Calculated properties

Al2YN3 (100) surface (P2_1/m), 16.7 Å thick layer | r2SCAN+SOC | conduction band minimum below the vacuum level 2.80 eV
AuSb2 (Pa-3), Bi_{Sb} center, 6.25% Bi-doped | LDA | D(E) averaged from about 0.4 eV below to about 0.4 eV above E_F 0.429 states/eV per atom
WSeTe, W_{Te}^{×} center in a sheet, 36-atom host supercell | PBE (remark: doubtful) | calculated widest DOS gap near the Fermi level E_F 0.601 eV
zinc-blende InSb (F-43m), Sn substituting for Sb, 1 in 16 | PBEsol | lattice parameter a 6.518 angstrom | average distance from the impurity site to the 4 nearest atoms 2.776 angstrom | per-atom volume change ΔV/V_0 -0.101 %
LiNbO3-type MgSiO3, v_{Si}^{×} center, 40-atom host supercell | PBEsol+D3(BJ) | net spin magnetisation per cell 4 Bohr magnetons | maximum site-projected spin moment 0.500 Bohr magnetons
ordered ZrBr1.5Cl2.5 (P1) | PBE+D3(BJ) | calculated band-gap energy 3.06 eV
hcp Ti (11-20) surface, 10.3 Å thick layer | PBE (remark: doubtful) | D(E) averaged from about 0.2 eV below to about 0.2 eV above E_F 1.168 states/eV per atom
GaN, thin (10-10)-oriented layer, ≈8-Å-thick layer | PBE | IP 5.68 eV
Zn2ScInAl2O8 (C2/m) | PBEsol | volume 10.8 Å^3/atom
TaVO5 (P21/m), (010) surface, 5.6 Å film | PBEsol | calculated smallest valence-to-conduction band gap at the same k-point 2.229 eV
RhLaGe3 (100) surface (I4mm), 8.8 Å thick layer | r²SCAN | mean nearest-neighbour distance 2.582 angstrom | slab thickness d between the centres of the outermost atoms 6.886 angstrom | minimum interatomic distance 2.362 angstrom
PtZrGe (110) surface (F-43m), 4.3 Å thick layer | r²SCAN | conduction band minimum below the vacuum level 3.82 eV
ordered Sc0.5In0.25Al0.125Ga0.125N (Fmm2) | MACE-MPA-0 (machine-learned potential) | E_form -1.01 eV/atom
In3Se2S (Cm) | PBEsol+D3 | CBM effective mass 0.07 m_e
ordered Mg0.5Zn0.5O (P-4m2), Mn_{Zn} center, 1 of 8 replaced | LDA | lattice parameter a 3.219 angstrom | unit cell dimension c 4.443 angstrom | average distance from the impurity site to the 4 nearest atoms 1.994 angstrom | per-atom volume change ΔV/V_0 0.477 %
tetragonal rutile SnO2 (001) surface, 8.1 Å thick layer | optB86b-vdW | conduction band minimum below the vacuum level 6.18 eV; vs measured: SnO2 (P42/mnm): electron affinity 5 eV